DFT results

[PBE+D3(BJ)] Mo2S3Te [Cm], sheet, 2 layers: effective mass of electrons = 0.93 m_e
[DFT (PBEsol)] ZrSnGeSiO8 [P-1]: effective mass of electrons = 0.34 m_e